{"compound": "V2InYO8", "space_group": "I-4", "system": "neutral vacant O site (Va_O) (3-fold site), 24-site supercell, all Δμ = 0 relative to the elemental phases", "method": "PBEsol", "remark": "doubtful", "defect formation energy [eV]": 4.52}